Calculated properties

VN (P-6m2), Re migration by the vacancy mechanism, on V's site, paired with a vacancy of V / r2SCAN (remark: not checked against measurements; activation energies built on it missed their lab check) / activation energy for migration in the [001] direction 3.25 eV / E<sub>m</sub> (3D), upper bound 4.41 eV / energy of the highest solute–vacancy exchange transition state above the lowest-energy solute–vacancy pair 3.25 eV
Ti<sub>2</sub>CN (No. 141), vacancy-mediated migration of Os, ordered-alloy cell, substitutional defect at Ti as a complex with a Ti monovacancy / optB86b-vdW on r²SCAN geometries (remark: not checked against measurements; activation energies built on it missed their lab check) / activation energy for migration in the [100] direction 4.25 eV / E<sub>m</sub> (3D), upper bound 4.37 eV / energy of the highest solute–vacancy exchange transition state above the lowest-energy solute–vacancy pair 3.80 eV
Mo<sub>3</sub>Si (No. 223), vacancy-mediated migration of Os, Mo-site substitutional–vacancy pair, vacancy also on the Mo site / optB86b-vdW on r²SCAN geometries (remark: not checked against measurements; an upper bound; activation energies built on it missed their lab check) / migration energy for three-dimensional diffusion 2.86 eV / energy of the highest solute–vacancy exchange transition state above the lowest-energy solute–vacancy pair 2.42 eV
ZrB<sub>2</sub> (No. 191), vacancy-mediated migration of Ta, Zr-site substitutional–vacancy pair, vacancy also on the Zr site / optB86b-vdW on r²SCAN geometries (remark: not checked against measurements; activation energies built on it missed their lab check) / in-plane migration barrier, (001) plane 6.86 eV / E<sub>m</sub> (3D), upper bound 8.36 eV / energy of the highest solute–vacancy exchange transition state above the lowest-energy solute–vacancy pair 6.86 eV
Ni<sub>2</sub>Al<sub>3</sub> (No. 164), vacancy-mediated migration of Ga, Ni-site substitutional–vacancy pair, vacancy also on the Ni site / optB86b-vdW on r²SCAN geometries (remark: not checked against measurements; the whole cell distorts, so it may depend on the cell's size; an upper bound; activation energies built on it missed their lab check) / in-plane migration barrier, (001) plane 2.64 eV / E<sub>m</sub> (3D), upper bound 2.83 eV / energy of the highest solute–vacancy exchange transition state above the lowest-energy solute–vacancy pair 1.40 eV
diffusion of the pair of substitutional Zn and a vacancy on Si sites in bulk C54 TiSi2 / PBEsol (remark: not checked against measurements) / migration activation energy 0.92 eV
Ta<sub>2</sub>N (No. 162), vacancy-mediated migration of Fe, Ta-site substitutional–vacancy pair, vacancy also on the Ta site / RPBE on r²SCAN geometries (remark: not checked against measurements; activation energies built on it missed their lab check) / in-plane migration barrier, (001) plane 3.02 eV / E<sub>m</sub> (3D), upper bound 3.32 eV / energy of the highest solute–vacancy exchange transition state above the lowest-energy solute–vacancy pair 1.68 eV
WSi<sub>2</sub> (No. 139), vacancy-mediated migration of K, Si-site substitutional–vacancy pair, vacancy also on the Si site / r2SCAN (remark: not checked against measurements; activation energies built on it missed their lab check) / in-plane migration barrier, (001) plane 1.55 eV / E<sub>m</sub> (3D), upper bound 2.45 eV / energy of the highest solute–vacancy exchange transition state above the lowest-energy solute–vacancy pair 0.30 eV
Ti<sub>2</sub>AlN (No. 194), In diffusing interstitially / PBEsol on r²SCAN geometries (remark: not checked against measurements) / in-plane migration barrier, (001) plane 0.87 eV / E<sub>m</sub> (3D), upper bound 12.11 eV / transition-state solution energy of In, highest saddle, vs. elemental bulk In 3.45 eV
TiSi (Pnma), Mn migration by the interstitial mechanism, axes b < c < a / PBEsol on r²SCAN geometries (remark: not checked against measurements) / activation energy for migration in the [010] direction 1.27 eV / migration energy for three-dimensional diffusion 2.00 eV / transition-state solution energy of Mn, highest saddle, vs. elemental bulk Mn 3.97 eV
RhAl (No. 221), vacancy-mediated migration of Si, Si substituting for Rh together with an Rh vacancy as the initial state, whose lowest-energy solute-vacancy complex places Si on an Al site / RPBE on r²SCAN geometries (remark: not checked against measurements; a lower resting form in this method isn't counted; an upper bound; activation energies built on it missed their lab check) / migration energy for three-dimensional diffusion 2.54 eV / energy of the highest solute–vacancy exchange transition state above the lowest-energy solute–vacancy pair 0.70 eV
V<sub>2</sub>AlC (No. 194), In diffusing interstitially / PBEsol on r²SCAN geometries (remark: not checked against measurements) / in-plane migration barrier, (001) plane 0.94 eV / E<sub>m</sub> (3D), upper bound 8.51 eV / transition-state solution energy of In, highest saddle, vs. elemental bulk In 5.26 eV / E<sub>int</sub> − E<sub>min</sub>, with E<sub>int</sub> for the true interstitial and E<sub>min</sub> for the lowest-energy form, on a host site 0.91 eV / migration barrier for purely interstitial diffusion, without occupying a host lattice site 7.78 eV
TiAl<sub>3</sub> (No. 139), vacancy-mediated migration of Os, Os substituting for Al together with an Al vacancy as the initial state, whose lowest-energy solute-vacancy complex places Os on an Ti site / RPBE on r²SCAN geometries (remark: not checked against measurements; activation energies built on it missed their lab check) / in-plane migration barrier, (001) plane 1.51 eV / E<sub>m</sub> (3D), upper bound 1.87 eV / energy of the highest solute–vacancy exchange transition state above the lowest-energy solute–vacancy pair 1.51 eV
diffusion of the Si vacancy along the coincidence interface of C54 TiSi2(001) with N-terminated TiN(111), surface meshes matched 7:19, azimuthal rotation 4.2°, epitaxial strains in TiN of -3.1% and -3.6%, Miller indices for a < b < c / r2SCAN (remark: this method missed its lab check; an idealized interface) / energy barrier to migration along [110] 1.03 eV / migration barrier in the plane, perpendicular to [110] 1.03 eV / lowest activation energy for migration along the boundary minus that in the bulk 0.64 eV / migration barrier in the easiest direction minus the bulk's, plus the segregation energy -2.36 eV
TaN (No. 189), Al diffusing interstitially / r2SCAN (remark: not checked against measurements; a lower path may be missing) / activation energy for migration in the [001] direction 2.00 eV / migration energy for three-dimensional diffusion 2.36 eV
hexagonal La<sub>2</sub>O<sub>3</sub> (No. 164), B diffusing interstitially, path: the lowest for long-range travel within one plane, charge -1 / HSE06 (remark: a change of spin could lower the barrier; not checked against measurements) / migration barrier E<sub>m</sub> 1.80 eV
Nb<sub>2</sub>N (No. 162), vacancy-mediated migration of Sb, Nb-site substitutional–vacancy pair, vacancy also on the Nb site / RPBE on r²SCAN geometries (remark: not checked against measurements; activation energies built on it missed their lab check) / in-plane migration barrier, (001) plane 3.82 eV / E<sub>m</sub> (3D), upper bound 4.13 eV / energy of the highest solute–vacancy exchange transition state above the lowest-energy solute–vacancy pair 3.85 eV
NbN (No. 187), Zn diffusing interstitially / optB86b-vdW on r²SCAN geometries (remark: not checked against measurements) / in-plane migration barrier, (001) plane 3.15 eV / E<sub>m</sub> (3D), upper bound 4.01 eV / transition-state solution energy of Zn, highest saddle, vs. elemental bulk Zn 11.41 eV
BN (No. 216), Pd diffusing interstitially, path: the lowest for long-range travel, charge 0 / PBEsol (remark: not checked against measurements) / migration barrier E<sub>m</sub> 2.11 eV / volume of migration, defined as +∂E<sub>m</sub>/∂p -0.3 Å³ / strain derivative of the migration barrier for biaxial strain in the (001) plane (tensile positive), minimum over orientations -42 meV/% / highest slope of migration energy vs. tensile biaxial strain in the (001) plane among hop orientations 46 meV/% / min. dE_m/dε over orientations (uniaxial stress ∥ [110], tensile ε > 0) -67 meV/% / upper limit over orientations of the slope of hopping barrier versus tensile strain, uniaxial loading along [110] 91 meV/%
IrO2 (P42/mnm), Ag migration by the vacancy mechanism, on Ir's site, paired with a vacancy of Ir / r2SCAN (remark: not checked against measurements; a structure wasn't relaxed in its final electronic state; activation energies built on it missed their lab check) / activation energy for migration in the [001] direction 4.65 eV / E<sub>m</sub> (3D), upper bound 4.93 eV / energy of the highest solute–vacancy exchange transition state above the lowest-energy solute–vacancy pair 4.65 eV
ScAl (No. 221), vacancy-mediated Sc self-diffusion, matrix self-diffusion / r2SCAN (remark: not checked against measurements; the whole cell distorts, so it may depend on the cell's size; an upper bound; activation energies built on it missed their lab check) / migration energy for three-dimensional diffusion 1.52 eV
MoN (No. 62), vacancy-mediated migration of Zn, Mo-site substitution plus Mo vacancy, b < c < a cell convention / PBEsol on r²SCAN geometries (remark: not checked against measurements; the perfect host can distort, which makes this less sure; a structure wasn't relaxed in its final electronic state; activation energies built on it missed their lab check) / activation energy for migration in the [010] direction 3.35 eV / upper estimate of the hopping barrier for two-dimensional migration within the (100) plane 3.42 eV / E<sub>m</sub> (3D), upper bound 3.75 eV / energy of the highest solute–vacancy exchange transition state above the lowest-energy solute–vacancy pair 0.26 eV
TiB<sub>2</sub> (No. 191), vacancy-mediated migration of Y, Ti-site substitutional–vacancy pair, vacancy also on the Ti site / r2SCAN (remark: not checked against measurements; activation energies built on it missed their lab check) / in-plane migration barrier, (001) plane 5.82 eV / E<sub>m</sub> (3D), upper bound 10.87 eV / energy of the highest solute–vacancy exchange transition state above the lowest-energy solute–vacancy pair 4.56 eV
diffusion of the pair of substitutional C and a vacancy on Si sites in bulk fluorite NiSi2 / PBEsol (remark: not checked against measurements; the defect's lowest form includes an antisite, and might come apart) / migration activation energy 1.44 eV